DFT results

Formula & Case & Method & Remark & Result \\
\hline
pristine ruthenium (0001) substrate & surface Ru atom (bonded to H and 9 Ru; level with the adsorbate-free surface's top heavy atom; one of 3 alike) beside intact adsorbed Hf(OtBu)4, θ = 0.63 nm⁻² & PBEsol ΔSCF on r2SCAN+rVV10 geometries & its lab check passed, but had no case like this & core-level Ru 3d5/2 binding energy (from the Fermi level, calibrated to one measured line) 279.66 eV; core-level Ru 3d5/2 binding-energy shift (relative to the substrate's own line) -0.33 eV \\
bare Ir(111) & Ru atom (bonded to 6 C, and to 4 Ir of the surface) of intact adsorbed RuCp2, coverage 0.98 per nm² & r2SCAN ΔSCF on r2SCAN+rVV10 geometries & its lab check passed, but had no case like this; partly dissociated, with a bond stretched by over 18%; its calibration, in a metal, may not carry over; at best metastable, as a reacted form is lower; less sure for a transition metal in a compound & core-level Ru 3d5/2 binding energy (from the Fermi level, calibrated to one measured line) 279.94 eV \\